DFT results

BaSr$_{2}$RhO$_{5}$ (space group #71), (100) facet, 7.6 Å film by HSE06 => calculated energy band gap 1.23 eV